formula	symmetry	system	theory	remark	result
Li-Ni-In compound Li$_{2}$NiIn	F$\bar{4}$3m, #216	on the lattice of Li2PtIn	PBEsol	-	mean density of states in a window of roughly ±0.2 eV centred on E$_{F}$ 0.498 states/eV per atom; average Fermi velocity 6.451 10⁵ m/s; largest atomic spin magnetic moment 0.000 μ_B; ν$_{H}$ 0.256; aggregate compressional wave velocity V$_{P}$ 3.952 km s⁻¹; transverse elastic wave velocity in the polycrystal 2.263 km s⁻¹
iridium indium boride (Ir$_{2}$InB)	Cmcm, #63	-0.5% uniaxial strain along [010]	r2SCAN	doubtful: the average over energy may be far from the value at the Fermi level itself, and can even change the other way	mean density of states in a window of roughly ±0.2 eV centred on E$_{F}$ 0.291 states/eV per atom
hafnium iron gold silicide (HfFeAuSi$_{2}$)	I$\bar{4}$m2, #119	-	HSE06	-	mean density of states in a window of roughly ±0.2 eV centred on E$_{F}$ 0.308 states/eV per atom
Ta5VCoSb	Pmm2	-	r²SCAN+rVV10	-	mean density of states in a window of roughly ±0.2 eV centred on E$_{F}$ 0.877 states/eV per atom; DOS spin polarization near E$_{F}$ 27.82 %; largest atomic spin magnetic moment 1.507 μ_B
GeOTi$_{3}$	Pm$\bar{3}$m, #221	-	r2SCAN	-	mean density of states in a window of roughly ±0.2 eV centred on E$_{F}$ 0.705 states/eV per atom; DOS spin polarization near E$_{F}$ -18.69 %; largest atomic spin magnetic moment 0.785 μ_B
Ni-Ag-Ga compound Ni$_{3}$Ag$_{3}$Ga$_{2}$	Pmmm, #47	on the lattice of Ni3Cu3Ga2	r2SCAN	-	mean density of states in a window of roughly ±0.2 eV centred on E$_{F}$ 0.353 states/eV per atom; arithmetic mean of the Voigt and Reuss shear moduli 98.69 GPa; Young's modulus (Voigt–Reuss–Hill average) 270.0 GPa; ν$_{H}$ 0.368; aggregate compressional wave velocity V$_{P}$ 6.395 km s⁻¹; transverse elastic wave velocity in the polycrystal 2.925 km s⁻¹
CaLu2TiP4	P2/m	-	r2SCAN	-	mean density of states in a window of roughly ±0.2 eV centred on E$_{F}$ 0.152 states/eV per atom
Au-Ni-Sn compound AuNiSn	P$\bar{6}$2m, #189	-	WC	-	mean density of states in a window of roughly ±0.2 eV centred on E$_{F}$ 0.585 states/eV per atom